According to SevenNet-0 (machine-learned potential), Ta2V4CN2 (space group C2) has a bulk modulus of 227 GPa.

At the rVV10 level, TiTaCSe2 (space group P3m1) shows a bulk modulus of 68 GPa.

According to MACE-MPA-0 (machine-learned potential), ZrCu2Ga2 (space group I4/mmm) has a bulk modulus of 118 GPa.

At the PBEsol level, AlTaO4 (space group P2/c) shows a bulk modulus of 221 GPa.

According to r²SCAN, Cu2Sn2As3Sb (space group C2) has a bulk modulus of 64 GPa.

According to PET-OMat-S (machine-learned potential), BeO2 (space group Pa-3) has a bulk modulus of 210 GPa.

According to r²SCAN, Ca2AgAu (space group Fm-3m) has a bulk modulus of 48 GPa.

At the LDA level, CaSnCl4 (space group C2/m) shows a bulk modulus of 24 GPa.

At the HSE06 level, BaSrS2O6 (space group R-3) shows a bulk modulus of 47 GPa.

According to PET-OMat-S (machine-learned potential), ZnAlSbS (space group R3m) has a bulk modulus of 50 GPa.

At the HSE06 level, HfZr3Au2 (space group P4mm) shows a bulk modulus of 130 GPa.

At the r²SCAN level, VWB4 (space group Immm) shows a bulk modulus of 320 GPa.

At the PET-OMat-S (machine-learned potential) level, V4C (space group I41/amd) shows a bulk modulus of 218 GPa.

According to PET-OMat-S (machine-learned potential), Fe2Rh6AlGa3 (space group I4mm) has a bulk modulus of 181 GPa.

According to PBEsol, Mo2RuNi (space group I4/mmm) has a bulk modulus of 286 GPa.

At the PBEsol level, Li6Br2ICl3 (space group P1) shows a bulk modulus of 22 GPa.

According to PET-OMAD-S (machine-learned potential), Rb4HCl3 (space group Pm-3m) has a bulk modulus of 16 GPa.

According to EAM (force field), Ti2AuNiAl2 (space group P-6m2) has a bulk modulus of 89 GPa.

According to PET-MAD-S 1.6 (machine-learned potential), Ti4GaIn (space group P-6m2) has a bulk modulus of 110 GPa.

At the PET-OMAD-S (machine-learned potential) level, Na2InAlS4 (space group I-4) shows a bulk modulus of 30 GPa.

According to SevenNet-l3i5 (machine-learned potential), MgSm2Y (space group P4mm) has a bulk modulus of 43 GPa.

According to r²SCAN, Ag4IClBr2 (space group I-4) has a bulk modulus of 32 GPa.

At the EAM (force field) level, ZrCo5 (space group F-43m) shows a bulk modulus of 181 GPa.

As measured, RuAl (Pm-3m) has a bulk modulus of 208 GPa. At the PBEsol level, RuAl (space group P4/mmm) shows a bulk modulus of 221 GPa.

According to LDA, LiCuSc2Te4 (space group I-42m) has a bulk modulus of 39 GPa.

At the PBEsol level, HfTaTi2N4 (space group Pmm2) shows a bulk modulus of 301 GPa.

At the MACE-MPA-0 (machine-learned potential) level, LaZr2CoIr (space group Cmcm) shows a bulk modulus of 102 GPa.

At the PET-OMAD-S+D3(BJ) (machine-learned potential) level, KTlAgTaSe4 (space group I222) shows a bulk modulus of 34 GPa.

At the PET-OMAD-S (machine-learned potential) level, inverse perovskite La3InO shows a bulk modulus of 64 GPa.

According to LDA, Ca2AuO2Br (space group R-3m) has a bulk modulus of 72 GPa.

At the SevenNet-l3i5 (machine-learned potential) level, K2CdSnS4 (space group C2) shows a bulk modulus of 21 GPa.

According to MACE-MPA-0 (machine-learned potential), Na3Ba2CaP2Sb (space group Amm2) has a bulk modulus of 33 GPa.